At the r2SCAN+rVV10 level, (0001)-oriented wurtzite Al₀.₇₅Sc₀.₂₅N between short-circuited tantalum-terminated TaC(111) electrodes (8 cation monolayers, zigzag-chain minority-cation order, rs-TaC epitaxially strained to the film, abrupt interfaces, single-domain state, values for the interface that P points toward) (remark: not checked against measurements) shows a distance between the film's outermost cation plane and the first electrode plane of 2.33 Å, a rumpling of the electrode's first atomic plane of 0.07 Å, an areal Bader charge density of the nearer half of the electrode of 0.99 e/nm², a ⟨q_Bader⟩ of the film's outermost N atoms of -2.26 e and a height of the film's outermost N atom relative to its last cation plane of -0.33 Å. According to LAK on r2SCAN geometries, interstitial H (charge 0; as H on metal; nearest metals Zn at 1.7 Å, Zn at 1.7 Å, Zn at 2.6 Å, Zn at 2.8 Å and Zn at 3.1 Å) in amorphous In-Ga-Zn oxide (In:Ga:Zn = 2:1:3) (remark: not checked against measurements; a learned potential made the glass; this form is never the stable one in HSE06) has a spin-density participation ratio normalised to a cell of about 160 atoms of 0.093.